First-principles data

We ran r²SCAN+rVV10 on Heusler MnPd2Sb in Fm-3m (+1.6% uniaxial strain along [001]) and found that its net magnetic moment is 1.12 μB per atom. Experimentally, unstrained MnPd2Sb (L2_1 Heusler, Fm-3m) has a saturation moment per atom of 1.1 μB.

When Ru2SrBaO6 in Imm2 (pressurized to 5 GPa) is calculated with DFT-r2SCAN, the density of states within about 0.2 eV of the Fermi level is 0.239 states/eV per atom, the spin polarisation near the Fermi level is -91.96 % and the largest spin moment on one atom is 1.406 μB.